Calculated properties

* WCrRhIr (space group Pmmm): r2SCAN meta-GGA states at the Fermi level 0.46 per eV per atom
* YAu4Al8Si (space group I4/mmm): r2SCAN meta-GGA states at the Fermi level 0.25 per eV per atom
* MgCo4P2 (space group P42/mnm): r2SCAN meta-GGA states at the Fermi level 0.58 per eV per atom
* Ba2Pt3CuSb4 (space group P-4m2): r2SCAN meta-GGA states at the Fermi level 0.48 per eV per atom
* SnV5(PO4)6 (space group P1): r2SCAN+U states at the Fermi level 0.23 per eV per atom
* BaCa3Zn (space group P21/m): r2SCAN meta-GGA states at the Fermi level 0.92 per eV per atom
* In2Ga2Sn (space group C2/m): r2SCAN meta-GGA states at the Fermi level 0.39 per eV per atom
* TiPd6Cu2 (space group C2/m): r2SCAN meta-GGA states at the Fermi level 0.37 per eV per atom